With GGA-PBE, we obtain for BaRu2Ge2 [Fddd] a magnetic moment per atom of 0.00 μ_B/atom.
With r²SCAN, we obtain for CsNdHf₂O₆ [P4/mmm] a mean atomic volume of 17.9 Å³ per atom.
With GGA-PBE, we obtain for the H₃CO–Si(O)(O)–CH₂–Si–Cl dimer on a surface strained by +1.5% a ΔE(strain + steric) of 0.93 eV per dimer and an ionization energy of 4.00 eV.
With r²SCAN, we obtain for Ac2O3 [P-3m1] a calculated energy band gap of 4.08 eV.